Simulation summary

r2SCAN+rVV10 predicts that hexagonal MoTe2 (0001) covered by K2SiF6 (111) has a work of separation per unit area of 0.216 J/m², a minimum distance across the interface d_min of 3.46 Å and an interface dipole Δ of -0.420 eV.